Computed values

- hydroxylated α-cristobalite SiO2(101) (single silanols, 4.9 OH/nm²), Si atom (in C6H18SbSi2Sn; bonded to 3 C and Sb; one of 2 alike) of the adsorbed product of the step O-SnCl* + Sb(SiMe3)3 → O-Sn(Sb(SiMe3)2)* + SiMe3Cl (earlier: SnCl2 binds at O-H and loses Cl as HCl), coverage 0.61 per nm²: r2SCAN ΔSCF on r2SCAN+rVV10 geometries (remark: its lab check passed, but had no case like this; the product may have lower forms; less sure, as electrons probably drifted into a level that the hole pulls down) Si 2p3/2 core-level binding energy (CLBE, from the surface's pre-adsorption vacuum level, aligned to one measured peak) 105.16 eV, XPS chemical shift of Si 2p3/2 from the substrate component -3.48 eV, final-state contribution to the Si 2p3/2 core-level shift relative to the substrate peak -1.13 eV
- Si(100)-(2×1), with one Cl on each dimer atom, surface Si atom (bonded to Cl and 2 Si, and to C of the adsorbate; 1.9 Å below the adsorbate-free surface's top heavy atom; one of 2 alike) beside reacted CH2 (inserted into a surface Si-Si bond), coverage 0.85 per nm²: HSE06 ΔSCF on r2SCAN+rVV10 geometries (remark: other products may be lower) Si 2p3/2 core-level binding energy (CLBE, from the surface's pre-adsorption vacuum level, aligned to one measured peak) 106.03 eV, XPS chemical shift of Si 2p3/2 from the substrate component 0.96 eV
- bare (0001) face of beta-Si3N4, surface Si atom (bonded to 3 N, and to O of the adsorbate; 0.3 Å below the adsorbate-free surface's top heavy atom; Si-N 1.62 to 1.80 Å, Si-adsorbate O 1.71 Å) beside intact adsorbed Mo(CO)6, coverage 0.67 per nm²: PBEsol ΔSCF on r2SCAN+rVV10 geometries (remark: its lab check passed, but had no case like this; the surface is metastable, as it has a lower form; at best metastable, as a reacted form is lower) Si 2p3/2 core-level binding energy (CLBE, from the surface's pre-adsorption vacuum level, aligned to one measured peak) 106.68 eV, XPS chemical shift of Si 2p3/2 from the substrate component -0.04 eV
- pristine (010) facet of Pnma NiSi (smallest lattice constant b), surface Si atom (bonded to 4 Ni and Si, and to F of the adsorbate; 0.1 Å above the adsorbate-free surface's top heavy atom; one of 2 alike) beside reacted SF4 (split into F2S (on Ni) and 2 × F (on Si)), coverage 0.89 per nm²: r2SCAN ΔSCF on r2SCAN+rVV10 geometries (remark: its lab check passed, but had no case like this; the thin slab distorts; the surface is metastable, as it has a lower form; other products may be lower) Si 2p3/2 core-level binding energy (CLBE, Fermi-level reference, aligned to one measured peak) 100.07 eV, XPS chemical shift of Si 2p3/2 from the substrate component 0.50 eV, initial-state part of BE(Si 2p3/2) − BE(substrate Si 2p3/2) 0.21 eV, final-state contribution to the Si 2p3/2 core-level shift relative to the substrate peak 0.29 eV
- clean C54 TiSi2(001) surface, Si atom (in C2H6ClSi; bonded to 2 C and Cl, and to Si of the surface) of reacted SiMe2Cl2 (split into C2H6ClSi (on Si and Ti) and Cl (on Ti)), coverage 0.64 per nm²: r2SCAN ΔSCF on r2SCAN+rVV10 geometries (remark: its lab check passed, but had no case like this; the thin slab distorts; the surface is metastable, as it has a lower form; other products may be lower) Si 2p3/2 core-level binding energy (CLBE, Fermi-level reference, aligned to one measured peak) 100.89 eV, XPS chemical shift of Si 2p3/2 from the substrate component 1.92 eV, initial-state part of BE(Si 2p3/2) − BE(substrate Si 2p3/2) 1.07 eV, final-state contribution to the Si 2p3/2 core-level shift relative to the substrate peak 0.85 eV
- bare Cu2O(111), Si atom (in H8NSi3; bonded to 3 H and N) of reacted trisilylamine (split into H8NSi3 (on Cu and O) and H (on Cu)), coverage 0.81 per nm²: r2SCAN ΔSCF on r2SCAN+rVV10 geometries (remark: its lab check passed, but had no case like this; another termination may be more stable; the surface is metastable, as it has a lower form; other products may be lower) Si 2p3/2 core-level binding energy (CLBE, from the surface's pre-adsorption vacuum level, aligned to one measured peak) 106.38 eV
- hydroxylated (0001) slab of wurtzite ZnO (bridging OH: 5.6 nm⁻²), Si atom (in H8NSi3; bonded to 2 H and N, and to O of the surface; Si-N 1.80 Å, Si-surface O 1.60 Å) of reacted trisilylamine (split into H8NSi3 (on O and Zn) and H (on Zn)), coverage 0.92 per nm²: HSE06 ΔSCF on r2SCAN+rVV10 geometries (remark: its lab check passed, but had no case like this; the slab has an unscreened polarization field; the slab's own field lowers the top's lines by roughly 0.2 eV against the substrate's; other products may be lower) Si 2p3/2 core-level binding energy (CLBE, from the surface's pre-adsorption vacuum level, aligned to one measured peak) 104.46 eV
- Si0.5Ge0.5(100)-(2×1):Cl with one Cl per dimer atom, Si atom (in SiH3; bonded to 3 H, and to Ge of the surface) of reacted Si2H6 (split into ClH3Si (with Cl from the slab, with no bond to the surface) and SiH3 (on Ge)), coverage 0.82 per nm²: PBEsol ΔSCF on r2SCAN+rVV10 geometries (remark: its lab check passed, but had no case like this; one random arrangement of the alloy; other products may be lower) Si 2p3/2 core-level binding energy (CLBE, from the surface's pre-adsorption vacuum level, aligned to one measured peak) 105.48 eV, XPS chemical shift of Si 2p3/2 from the substrate component 0.11 eV